r²SCAN+D3(BJ)-ATM gives the (10-10) surface of MgScS2 in R-3m (10.4 Å film) a density of states N(E) averaged over approximately E_F ± 0.2 eV of 0.261 states/eV per atom.